Calculated properties

Task: estimate the r2SCAN meta-GGA result for TiNi2Pd3 (Cmmm).
Answer: absolute value of the nuclear quadrupole coupling constant of nickel 4.36 MHz and highest nuclear quadrupole resonance frequency of nickel 2.30 MHz

Q: What does r²SCAN+rVV10 give for Ba13Sn8Si6P22 (I-42m)?
A: The EFG V_zz (Sn) is -17.1 ×10²¹ V/m² and the Sn-site field-gradient asymmetry parameter is 0.30.